Within LDA, BiSbSTe2 (#160) (+2.4% biaxial strain in the (0001) plane, other dimensions held) is found to have a mean electron mass of 0.33 m_e.
Pb2HfTiO6 (#99) was studied in PBEsol (remark: doubtful), where its mean electron mass equals 0.87 m_e.